oxygen on Ti(0001) / r²SCAN (VASP) / oxygen adsorption energy (θ = 1/4 ML): -6.36 eV / work function change at 1/4 ML: -0.18 eV
Σ5 (100) twist boundary in copper with carbon occupying interstice 2 and sulfur replacing the host atom at the compressed site / PET-MAD (a learned potential) / grain boundary segregation energy per defect: 0.0438 eV / grain boundary energy (GBE): 0.864 J m⁻² / excess volume V_ex: 0.901 Å
intergranular boundary parallel to (202̄3) in Ru / PET-MAD (a learned potential) / grain boundary energy (GBE): 1.53 J m⁻² / excess volume V_ex: 0.203 Å
a (21-30) grain boundary in Ru with O in hole 2 / DFT-r2SCAN / grain boundary segregation energy per defect: -2.18 eV / grain boundary energy (GBE): 0.729 J m⁻² / excess volume V_ex: 0.423 Å / GB resistance-area product (RA): 0.7788 fΩ m²
oxygen adlayer on Ir(111) / RPA (VASP, free layers: 2, layers: 4) / E_ads(O) from 1/2 to 1 ML: -0.375 eV
Mo Σ17(530) GB (configuration 2) with two B interstitials, in positions 1 and 2 / PET-MAD (a learned potential) / grain boundary segregation energy per defect: -2.78 eV / grain boundary energy (GBE): -1.12 J m⁻² / excess volume V_ex: 0.480 Å
the insertion of AlF into H3Sn-OH / OrbMol (a learned potential, on PBE0 structures) / BE of the complex: 84.13 kJ mol⁻¹ / barrier to insertion: -47.34 kJ mol⁻¹ / energy change of the reaction: -133.87 kJ mol⁻¹
Se_Si impurity at film site 14 in wide sample 6 of the Si/a-Ti₀.₅₀Si₀.₅₀ interface (local coordination 5 Ti + 2 Si) / DFT-r2SCAN / dopant-induced volume change: 2.86 Å3 / residual ΔE after dopant removal: -0.00020 eV / magnitude of the residual volume change ΔV_res after dopant removal: 0.035 Å3
atomic oxygen on a +5% strained Cu(111) surface / the mean of r²SCAN and BEEF-vdW / oxygen adsorption energy (θ = 1/4 ML): -1.78 eV / oxygen adsorption energy for the coverage step from 1/4 to 1/2 ML: -0.657 eV / E_ads(O) from 1/2 to 1 ML: 0.755 eV / work function change at 1/4 ML: 1 eV / swap energy of the two topmost layers of the oxygen-covered surface: 0.00 eV/atom
As-for-Si substitution at plane 3, site 1 (4-fold coordinated by Si) in a-Ti₀.₃₃Si₀.₆₇-on-Si contact sample 1 / PET-MAD (a learned potential, unrelaxed) / E_seg relative to the bulk: -0.175 eV
Ga substituting for Si in atomic plane 3 of the interface between amorphous Ti₀.₅₀(Si,Ge)0.50 and Si₀.₅Ge₀.₅ (site 1, coordinated by 1 Ge and 3 Si, sample 13) / PET-MAD (a learned potential, unrelaxed) / E_seg relative to the bulk: 0.29 eV
reaction in which AlF inserts into the bond between H₃Sn and PH₂ / HSE06 (PySCF) / BE of the complex: 9.75 kJ mol⁻¹ / barrier to insertion: 54.41 kJ mol⁻¹ / energy change of the reaction: -107.24 kJ mol⁻¹
P for Ge in the film (site 5, with 3 Ti and 2 Si as neighbours) at a contact of amorphous Ti0.33(Si,Ge)0.67 on Si0.5Ge0.5, sample 3 / HSE06 with spin–orbit coupling / E_seg relative to the bulk: -1.45 eV / change in n-type Schottky barrier height: 0.0611 eV
B-for-Si substitution at plane 4, site 4 (4-fold coordinated by Si) in a-Ti₀.₅₀Si₀.₅₀-on-Si contact sample 14 / DFT-r2SCAN / dopant-induced volume change: -10.9 Å3 / residual ΔE after dopant removal: 6e-05 eV / magnitude of the residual volume change ΔV_res after dopant removal: 0.23 Å3
Cu Σ19(331) GB with S_Cu at the tight site / LDA (SIESTA, on a learned potential's structure, single-ζ) / GB resistance-area product (RA): 1.016 fΩ m²
Mo Σ11(332) GB with a loose-site vacancy / DFT-r2SCAN / grain boundary segregation energy per defect: -3.01 eV / grain boundary energy (GBE): 1.95 J m⁻² / excess volume V_ex: 0.239 Å / GB resistance-area product (RA): 0.8682 fΩ m²
Ga-for-Si substitution at plane 3, site 3 (4-fold coordinated by Si) in a-Ti₀.₅₀Si₀.₅₀-on-Si contact sample 14 / PET-MAD (a learned potential, unrelaxed) / E_seg relative to the bulk: -0.479 eV
antimony replacing silicon at site 1 (surrounded by 2 Pt and 2 Si) in atomic plane 1 of sample 2 of an amorphous Pt₀.₅₀Si₀.₅₀ contact on silicon / a tunnelling model on r²SCAN (VASP, relaxed) / log10(ρc [Ω·cm²]): -8.95
the insertion of SnCl(CH3) into H3Sn-NH2 / ωB97M-V (Psi4, def2-TZVPD) / BE of the complex: 98.84 kJ mol⁻¹ / barrier to insertion: -9.49 kJ mol⁻¹ / energy change of the reaction: -98.83 kJ mol⁻¹
diffusion jump of germanium along Si(IV)–O–Si(IV) in the model E amorphous SiO₂ network (linkage 31, θ(Si–O–Si) = 133°) / PET-MAD (a learned potential, repeats: 2x2x1) / formation energy E_f relative to the atom in bulk crystalline Si: 3.48 eV / energy barrier for the hop: 0.431 eV
O–Si⁴⁺–O migration pathway of Al around site 9 at the SiO₂/Si(111) interface (model A, Si–O–Si = 133° and 132°, strain ε = -3.0%) / PET-MAD (a learned potential) / formation energy E_f relative to the atom in bulk crystalline Si: 1.89 eV / E_final − E_initial for the jump: 0.342 eV
S for Ge in plane 2 (site 8, with 1 Ti, 1 Ge and 2 Si as neighbours) at a contact of amorphous Ti0.50(Si,Ge)0.50 on Si0.5Ge0.5, wide sample 1 / PET-MAD (a learned potential, unrelaxed) / E_seg relative to the bulk: -1.12 eV
chemisorbed O on 1 ML Li/Mg(0001) / PET-MAD (a learned potential) / oxygen adsorption energy (θ = 1/4 ML): -5.69 eV / oxygen adsorption energy for the coverage step from 1/4 to 1/2 ML: -6.13 eV / E_ads(O) from 1/2 to 1 ML: -6.53 eV / surface-normal vibrational wavenumber of O at 1/4 ML: 251 cm^-1
a Σ13(320) grain boundary in W, second form, with B in hole 1 / PET-MAD (a learned potential) / grain boundary segregation energy per defect: -3.94 eV / excess volume V_ex: 0.369 Å